r²SCAN with semicore states run on a-InGaZnO (In:Ga:Zn = 3:2:1), O atom (bonded to 2 In, 1 Ga and 1 Zn at 1.96 to 2.32 Å), quenched structure 8, no defects (remark: such values missed their lab check; a learned potential made the glass) finished: quadrupole coupling C_Q of ¹⁷O = -2.57 MHz
r²SCAN run on amorphous In2O3, O atom (bonded to 3 In; 3.31 Å from the defect) (the higher in coupling of 2 such) at interstitial H (charge +1; as a hydroxyl; nearest metals In at 2.7 Å, In at 2.7 Å, In at 2.7 Å, In at 3.2 Å and In at 3.8 Å) (remark: such values missed their lab check; a learned potential made the glass; the structure isn't a minimum in HSE06) finished: quadrupole coupling C_Q of ¹⁷O = 4.99 MHz, field-gradient asymmetry η = 0.13